First-principles data

At the r2SCAN molecular dynamics level, a lattice N atom given an initial recoil energy in N₄Si₃ (β-Si₃N₄, PKA on a threefold axis and bonded to 3 Si, 182-atom supercell, 0 K, recoil direction ~3° from [112̄0], 22° from the direction to a bonded neighbor, impact parameter 0.2 Å with the N atom 4.8 Å ahead) (remark: not checked against measurements) shows an excess energy of the relaxed damaged cell over the undamaged cell following a recoil of 32.6 eV of 9.69 eV and an excess energy of the relaxed damaged cell over the undamaged cell following a recoil of 35.7 eV of 9.69 eV. According to r²SCAN, a lattice O atom given an initial recoil energy in HfO₂ (baddeleyite structure, monoclinic angle β = 99°, a < b < c, 0 K, cell size 192 atoms, knock-on atom 4-coordinated by hafnium, initial kinetic energy 20.6 eV, directed about 3° from [001] and 50° from one of its outward bond vectors, recoil axis offset 0.2 Å from the oxygen atom 2.6 Å ahead, single simulation) (remark: not checked against measurements) has an excess energy of the relaxed damaged cell over the undamaged cell of 5.34 eV. At the HSE06 on r2SCAN geometries level, a lattice O atom given an initial recoil energy in MgO (No. 225) (primary knock-on atom with 6 bonds to Mg, given 42.8 eV of kinetic energy along [0.2 -0.44 1], 26° from head-on with a bonded neighbor, aimed 0.8 Å wide of the Mg atom 4.6 Å ahead, one 184-atom simulation at 0 K) (remark: not checked against measurements) shows an excess energy of the relaxed damaged cell over the undamaged cell of 9.68 eV. According to r2SCAN molecular dynamics, a lattice Al atom given an initial recoil energy in Al₂O₃ (corundum-type, 6-fold O coordination, 190-atom cell, T = 0 K, launched along [0.05 0.95 -1 -0.04] at 38° to the vector to a bonded neighbor, aimed to pass 0.8 Å from the O atom 4.3 Å ahead) (remark: not checked against measurements) has an excess energy of the relaxed damaged cell over the undamaged cell following a recoil of 17.2 eV of 6.00 eV. At the HSE06 on r2SCAN geometries level, a lattice Si atom given an initial recoil energy in CSi (No. 186) (4H, [0.83 -1 0.17 -0.06] PKA from one of the symmetry-inequivalent sites, CN = 4 (C), 192-atom box, 0 K, E_PKA = 51.4 eV, 51° off a NN direction, impact parameter b = 0.6 Å for C at 3.6 Å downrange, single run) (remark: not checked against measurements) shows an excess energy of the relaxed damaged cell over the undamaged cell of 10.58 eV. According to r2SCAN molecular dynamics, a lattice O atom given an initial recoil energy in O₂Si (low-quartz structure, struck atom bound to 2 Si, 0 K box of 180 atoms, launched ca. 3° off the [0001] direction and 68° off a direct hit on a bonded atom, O lying 3.0 Å ahead at a lateral offset of 1.2 Å) (remark: not checked against measurements) has an excess energy of the relaxed damaged cell over the undamaged cell following a recoil of 14.3 eV of 7.82 eV. At the HSE06 on r2SCAN geometries level, a recoiling N atom in AlN (P63mc) (wurtzite structure, bonded to 4 Al, 192-atom cell at 0 K, kicked along [-0.79 -0.21 1 -0.34], 40° from pointing at a bonded neighbour, on a line that passes 1.2 Å from the Al atom 1.5 Å ahead, one trajectory after a recoil of 29.7 eV) (remark: not checked against measurements) shows an excess energy of the relaxed damaged cell over the undamaged cell of 9.14 eV. At the PBEsol on r2SCAN geometries level, a lattice Si atom given an initial recoil energy in ordered Si₀.₅Ge₀.₅ (No. 216) (E_PKA = 18.8 eV, single run, coordination 4 Ge, 144-atom box, 0 K, recoil angle ≈3° to [100] and 53° to a PKA-to-neighbor bond vector, impact parameter b = 1.8 Å for Ge 4.2 Å ahead) (remark: not checked against measurements) shows an excess energy of the relaxed damaged cell over the undamaged cell of 6.41 eV.